With r²SCAN+rVV10, we obtain for a Si dangling bond (backed by three Si) near the interface of SiO2 on Si(001) (model 3) (0.8 Å into the Si from interface 2, total charge 0, reaction: Si• + H2 → Si-H + H) (remark: one path at one site in one model; the end was held apart, and is no minimum; the same calculation in HSE06 missed its lab check) an energy of the final state with respect to the neutral dangling bond plus free H2 of 1.23 eV. Calculations on a threefold-coordinated N with a dangling bond (bonded to three Ga) near the Al2SiO5/GaN(0001) interface (1.1 Å into the GaN from interface 2, the N face, (000-1), of GaN against Al2SiO5, total charge 0, reaction: N• + H2 → N-H + H) with HSE06 (remark: one path at one site in one model; the released atom ends up bonded, not free; not checked against measurements) yield an energy of the final state with respect to the neutral dangling bond plus free H2 of -0.22 eV and a ΔE of reaction, isolated reactants to isolated products of -0.32 eV.